We ran PET-OMAD-S (machine-learned potential) on tetragonal AgMg₂GaO₄ [I-42m] (+1.12% shear strain between [001] and [100]) and found that its lowest optical phonon at the zone centre (negative if imaginary) is 79.86 cm⁻¹.

When rock-salt gallium mononitride [Fm-3m] (-1% biaxial strain in the (111) plane) is calculated with DFT (r2SCAN), the lowest optical phonon at the zone centre (negative if imaginary) is 273.1 cm⁻¹.

When orthorhombic Lu₃C [Immm] (on the lattice of Y3C) is calculated with DFT-PBEsol, the lowest optical phonon at the zone centre (negative if imaginary) is 84.73 cm⁻¹.

When GeTe2 [I4/mmm] is calculated with rVV10, the lowest optical phonon at the zone centre (negative if imaginary) is -75.04 cm⁻¹.

When GaAlBiSb [Cc] (+1.5% shear strain between [001] and [010]) is calculated with DFT-PBEsol, the lowest optical phonon at the zone centre (negative if imaginary) is 41.14 cm⁻¹.

We ran DFT-PBEsol on monoclinic K₂NaH₂F [Cm] (-2.4% biaxial strain in the (001) plane) and found that its lowest optical phonon at the zone centre (negative if imaginary) is 57.01 cm⁻¹, its mean electronic relative permittivity is 2.649 and its long-wavelength refractive index (mean over directions) is 1.628.

When CsKLi2S2 [P4mm] is calculated with MACE-MPA-0 (machine-learned potential), the lowest optical phonon at the zone centre (negative if imaginary) is 81.22 cm⁻¹.

We ran DFT (r2SCAN) on PbSi4C [Imm2] (-3.6% uniaxial strain along [010], other dimensions held) and found that its lowest optical phonon at the zone centre (negative if imaginary) is 67.07 cm⁻¹.